First-principles data

Q: What does Boltzmann equation in r²SCAN give for Sc2MoO6 in P4_2/mnm, no. 136?
A: The off-diagonal fraction κOD/κL at 300 K (BTE, r2SCAN) is 11.56 %, the max-to-min anisotropy ratio of the phonon thermal conductivity at 300 K from r²SCAN BTE calculations is 1.04, the lowest principal lattice thermal conductivity at 300 K from the phonon Boltzmann equation with r2SCAN force constants is 6.97 W/m·K, the mode-averaged phonon linewidth normalized by frequency at 300 K with the r2SCAN meta-GGA is 3.9 % and the κl,avg (300 K, phonon BTE, r2SCAN) is 7.05 W/m·K.